r2SCAN predicts that RhSn11Ge3SbO32 (C2/m) has a net magnetization of 0.00 μB per atom.
r2SCAN predicts that Hf$_{3}$In$_{2}$C$_{2}$ (P$\bar{3}$m1) has a bulk elastic modulus of 132 GPa.
r2SCAN gives Zr2MoCN (P4/nmm) a mass per unit volume of 7.58 g cm⁻³, a formation energy with respect to competing phases of 17 meV atom⁻¹, an E$_{coh}$ per atom of 7.09 eV per atom and a D(E$_{F}$) of 0.28 per eV per atom.
HSE06 predicts that Bi2O3 (Pa-3) has a net magnetization of 0.00 μB per atom.